Computed values

Crystal, Space group, Functional, Result
Au5NiMg6, No. 65, r²SCAN, interband ε2 (0.5 eV) 29; interband ε2 (0.75 eV) 26; interband ε2 (1 eV) 27; interband ε2 (1.25 eV) 30; interband ε2 (1.5 eV) 27; interband ε2 (2 eV) 18
Ga2Sr3Si2, No. 71, r²SCAN, interband ε2 (3 eV) 12; interband ε2 (5 eV) 7.2
Ga2NiYb, No. 63, r²SCAN, interband ε2 (3 eV) 13; interband ε2 (5 eV) 7.3
Al2Au2Ca, No. 139, r²SCAN, interband ε2 (3 eV) 7.4; interband ε2 (5 eV) 5.3
TlNa, No. 194, r²SCAN, interband ε2 (0.5 eV) 22; interband ε2 (0.75 eV) 28; interband ε2 (1 eV) 42; interband ε2 (1.25 eV) 62; interband ε2 (1.5 eV) 46; interband ε2 (2 eV) 16
Ga12ZnY3, No. 123, r²SCAN, interband ε2 (3 eV) 14; interband ε2 (5 eV) 5.1
Y2Ni4Ge3Sb, P-4m2, r²SCAN, interband ε2 (3 eV) 11; interband ε2 (5 eV) 9.4
Ga7CuSr2, No. 115, r²SCAN, interband ε2 (3 eV) 18; interband ε2 (5 eV) 6.5
Cu2MgAs2, No. 139, r²SCAN, interband ε2 (0.5 eV) 58; interband ε2 (0.75 eV) 53; interband ε2 (1 eV) 36; interband ε2 (1.25 eV) 24; interband ε2 (1.5 eV) 17; interband ε2 (2 eV) 9.9
InAg3, No. 59, r²SCAN, interband ε2 (3 eV) 8.5; interband ε2 (5 eV) 3.4
MnCoAl2, I4/mmm, r²SCAN, interband ε2 (3 eV) 12; interband ε2 (5 eV) 8.8
In2AuMg5, No. 55, r²SCAN, interband ε2 (3 eV) 6.3; interband ε2 (5 eV) 1.7
Ti2MoC3, Pnma, r²SCAN, interband ε2 (0.5 eV) 88; interband ε2 (0.75 eV) 48; interband ε2 (1 eV) 32; interband ε2 (1.25 eV) 19; interband ε2 (1.5 eV) 15; interband ε2 (2 eV) 12
Ga4PtRhSc2, No. 38, r²SCAN, interband ε2 (0.5 eV) 47; interband ε2 (0.75 eV) 30; interband ε2 (1 eV) 23; interband ε2 (1.25 eV) 19; interband ε2 (1.5 eV) 24; interband ε2 (2 eV) 17
γ-AlCe3, -, r²SCAN, interband ε2 (3 eV) 16; interband ε2 (5 eV) 6.0
RuMoWV, No. 216, r²SCAN, interband ε2 (3 eV) 31; interband ε2 (5 eV) 17